First-principles data

crystal; space group; system; functional; calculated band gap [eV]; measured
AgAuIn2Te4; I-42m; -; M06-HF; 5.1; -
CrFCl2; Immm, No. 71; (001)-plane biaxial strain: +2%; PBEsol+DMFT; 2.1; -
HfZrTaSe6; Cm; -; HISS; 0.0; -
C3H3BrN2O3; P2_1/m, No. 11; under an applied pressure of 4 GPa; CAM-B3LYP; 6.9; -
Hg2SnSiP4; I-4; on the lattice of Hg2GeSiP4; PBE0; 2.3; -
LaYO3; P-6m2; -1.6% biaxial strain in the (0001) plane; DFT (r2SCAN); 2.2; -
krypton; P6_3/mmc, No. 194; -; DFT-LDA; 6.8; Kr (solid): band gap = 11.6 eV (ionization to conduction band bottom)
carbon dioxide; Pnma, No. 62; under an applied pressure of 3 GPa; HSE06+D3; 8.6; -
Sr2ZrTaO6; Fm-3m, No. 225; -; PBEsol+U; 0.0; -
ordered Cs0.5Rb0.5MgSb0.75As0.25; I4mm, No. 107; in the unit cell of Cs2K2Mg4Sb3As; hybrid DFT (HSE06); 1.7; -
GeTiSe3; R-3, No. 148; -; r2SCAN+D3(BJ); 0.0; -
TlSeS; P2_1/c, No. 14; under an applied pressure of 1.5 GPa; HSE12s; 1.0; -